Within r2SCAN on r2SCAN+rVV10 geometries, a C atom (in C12H31N4W; bonded to N and 3 C; one of 2 alike) of reacted W(NtBu)2(NMe2)2 (turned into C12H31N4W (with H from the slab, on O)) on α-quartz SiO2(0001) with 9.7 geminal silanols per nm² (coverage 0.70 per nm²) (remark: other products may be lower) is found to have a Bader atomic charge q(C) in the electronic ground state of 0.50 e, a C Bader charge (core-hole state, incl. hole charge) of -0.64 e and a ΔN_Bader of the adsorbate (core-hole state minus ground state, overestimates charge transfer) of 0.09. Within r2SCAN, a Ga atom (bonded to 4 O; 3.49 Å from the defect) at an O vacancy holding two H (charge +2; as one H on metal and a hydroxyl; the missing O was bonded to 1 In, 1 Ga and 1 Zn; nearest metals In at 2.0 Å, Ga at 2.0 Å, Zn at 2.5 Å, Zn at 2.9 Å and Ga at 2.9 Å) in amorphous InGaZnO4 (cooled at 3 K/ps) (remark: such values missed their lab check; a learned potential made the glass; the sign means little, as η is near 1) is found to have a gallium-71 quadrupolar coupling C_Q of -16.9 MHz and a quadrupolar asymmetry parameter η_Q of 1.